Simulation summary

Pt (Fm-3m), free-standing 0.63 nm diameter [100] nanowire, 8 atoms per repeat / PBEsol / mean change in bond length on relaxing from the ideal cut: -3.5 % / largest distance between nuclei across the wire: 5.1 Å
PtAl (#198), freestanding 0.75-nm-diameter nanowire oriented along the [111] direction, wire stoichiometry Al<sub>13</sub>Pt<sub>13</sub>, 26 atoms in the 1D unit cell / r2SCAN (remark: partly reconstructed from the ideal cut) / mean change in bond length on relaxing from the ideal cut: 3.7 % / largest distance between nuclei across the wire: 6.7 Å
TaN (#187), freestanding 0.92-nm-diameter nanowire oriented along the [2-1-10] direction, wire stoichiometry Ta<sub>9</sub>N<sub>9</sub>, 18 atoms in the 1D unit cell / r2SCAN (remark: magnetic here, unlike the bulk, perhaps spuriously) / mean change in bond length on relaxing from the ideal cut: -2.9 % / largest distance between nuclei across the wire: 8.6 Å
Nb (#229), freestanding 1.32-nm-diameter nanowire oriented along the [100] direction, 25 atoms in one repeat length / r2SCAN (remark: magnetic here, unlike the bulk, perhaps spuriously) / mean change in bond length on relaxing from the ideal cut: -1.9 % / largest distance between nuclei across the wire: 12.6 Å
Au (Fm-3m), free-standing 1.04 nm diameter [110] nanowire, 14 atoms per repeat / r2SCAN / mean change in bond length on relaxing from the ideal cut: -0.9 % / largest distance between nuclei across the wire: 8.4 Å
Cu (#225), freestanding 0.48-nm-diameter nanowire oriented along the [110] direction, 4 atoms in one repeat length / r2SCAN / mean change in bond length on relaxing from the ideal cut: -2.5 % / largest distance between nuclei across the wire: 3.2 Å
WC (#187), freestanding 0.61-nm-diameter nanowire oriented along the [0001] direction, wire stoichiometry W<sub>4</sub>C<sub>4</sub>, 8 atoms in the 1D unit cell / r2SCAN (remark: partly reconstructed from the ideal cut; magnetic here, unlike the bulk, perhaps spuriously) / mean change in bond length on relaxing from the ideal cut: 3.5 % / largest distance between nuclei across the wire: 4.1 Å
NbAs (#109), freestanding 0.44-nm-diameter nanowire oriented along the [100] direction, wire stoichiometry NbAs<sub>2</sub>, 3 atoms in the 1D unit cell / r2SCAN (remark: magnetic here, unlike the bulk, perhaps spuriously) / mean change in bond length on relaxing from the ideal cut: -2.8 % / largest distance between nuclei across the wire: 2.5 Å
CoSi (#198), freestanding 1.21-nm-diameter nanowire oriented along the [100] direction, wire stoichiometry Co<sub>24</sub>Si<sub>24</sub>, 48 atoms in the 1D unit cell / r2SCAN (remark: magnetic here, unlike the bulk, perhaps spuriously) / mean change in bond length on relaxing from the ideal cut: -0.7 % / largest distance between nuclei across the wire: 11.3 Å
Al (#225), freestanding 0.75-nm-diameter nanowire oriented along the [111] direction, 19 atoms in one repeat length / r2SCAN / mean change in bond length on relaxing from the ideal cut: -1.0 % / largest distance between nuclei across the wire: 6.3 Å
Mo (#229), freestanding 2.11-nm-diameter nanowire oriented along the [111] direction, 61 atoms in one repeat length / r2SCAN / mean change in bond length on relaxing from the ideal cut: -1.0 % / largest distance between nuclei across the wire: 20.1 Å
CoAl (#221), freestanding 1.06-nm-diameter nanowire oriented along the [111] direction, wire stoichiometry Al<sub>19</sub>Co<sub>19</sub>, 38 atoms in the 1D unit cell / PBEsol / mean change in bond length on relaxing from the ideal cut: -0.8 % / largest distance between nuclei across the wire: 9.1 Å
Ta (#229), freestanding 1.32-nm-diameter nanowire oriented along the [100] direction, 25 atoms in one repeat length / r2SCAN (remark: magnetic here, unlike the bulk, perhaps spuriously) / mean change in bond length on relaxing from the ideal cut: -1.9 % / largest distance between nuclei across the wire: 12.5 Å
CuAl2 (I4/mcm), free-standing 1 nm diameter [100] nanowire, 33 atoms per repeat, as Al22Cu11 / r2SCAN (remark: partly reconstructed from the ideal cut) / mean change in bond length on relaxing from the ideal cut: -1.1 % / largest distance between nuclei across the wire: 9.8 Å
Al<sub>3</sub>Sc (#221), freestanding 0.78-nm-diameter nanowire oriented along the [111] direction, wire stoichiometry Al<sub>15</sub>Sc<sub>5</sub>, 20 atoms in the 1D unit cell / r2SCAN (remark: magnetic here, unlike the bulk, perhaps spuriously) / mean change in bond length on relaxing from the ideal cut: -1.4 % / largest distance between nuclei across the wire: 7.1 Å
WSi2 (I4/mmm), free-standing 0.82 nm diameter [110] nanowire, 18 atoms per repeat, as W6Si12 / r2SCAN (remark: partly reconstructed from the ideal cut) / mean change in bond length on relaxing from the ideal cut: -1.6 % / largest distance between nuclei across the wire: 7.9 Å
RhAl (#221), freestanding 1.46-nm-diameter nanowire oriented along the [100] direction, wire stoichiometry Al<sub>19</sub>Rh<sub>19</sub>, 38 atoms in the 1D unit cell / r2SCAN / mean change in bond length on relaxing from the ideal cut: -0.7 % / largest distance between nuclei across the wire: 13.8 Å
Os (#194), freestanding 0.48-nm-diameter nanowire oriented along the [10-10] direction, 6 atoms in one repeat length / r2SCAN (remark: magnetic here, unlike the bulk, perhaps spuriously) / mean change in bond length on relaxing from the ideal cut: -5.4 % / largest distance between nuclei across the wire: 3.2 Å
RuSi (#221), freestanding 0.57-nm-diameter nanowire oriented along the [100] direction, wire stoichiometry Ru<sub>3</sub>Si<sub>3</sub>, 6 atoms in the 1D unit cell / r2SCAN / mean change in bond length on relaxing from the ideal cut: -3.9 % / largest distance between nuclei across the wire: 4.2 Å
NiSi2 (Fm-3m), free-standing 0.43 nm diameter [100] nanowire, 6 atoms per repeat, as Ni2Si4 / r2SCAN (remark: partly reconstructed from the ideal cut) / mean change in bond length on relaxing from the ideal cut: -1.2 % / largest distance between nuclei across the wire: 2.7 Å
ZrN (#225), freestanding 0.61-nm-diameter nanowire oriented along the [110] direction, wire stoichiometry Zr<sub>4</sub>N<sub>4</sub>, 8 atoms in the 1D unit cell / r2SCAN (remark: magnetic here, unlike the bulk, perhaps spuriously) / mean change in bond length on relaxing from the ideal cut: -4.5 % / largest distance between nuclei across the wire: 5.1 Å